Simulation summary

Task: estimate the r2SCAN result for Hf4 N6 Nb1 Zr1 (space group P3m1, no. 156) ((0001) plane strained biaxially by +3%, remaining dimensions unchanged).
Answer: mean distance to the nearest neighbour 2.277 Å, shortest distance from Nb to its first shell of neighbours 2.316 Å and longest distance from Nb to its first shell of neighbours 2.321 Å

Q: What does PBEsol give for a freestanding sheet of C1 Nb2 O2 (under an in-plane biaxial strain of +2%)?
A: The mean distance to the nearest neighbour is 2.119 Å, the height between the outermost atoms is 4.530 Å, the shortest distance from Nb to its first shell of neighbours is 2.097 Å and the longest distance from Nb to its first shell of neighbours is 2.207 Å.

Task: estimate the PBEsol result for MgHf2O5 (space group Cmcm) (+1% biaxial strain in the (010) plane, other dimensions held).
Answer: mean distance to the nearest neighbour 2.017 Å, shortest distance from Hf to its first shell of neighbours 1.971 Å and longest distance from Hf to its first shell of neighbours 2.227 Å

Task: estimate the PBE result for Cd2 Ge1 O8 Pb1 Zn2 (space group Pmm2, no. 25) (sheared by +3% between the [100] and [010] axes).
Answer: mean distance to the nearest neighbour 2.026 Å, shortest distance from Pb to its first shell of neighbours 2.083 Å and longest distance from Pb to its first shell of neighbours 2.268 Å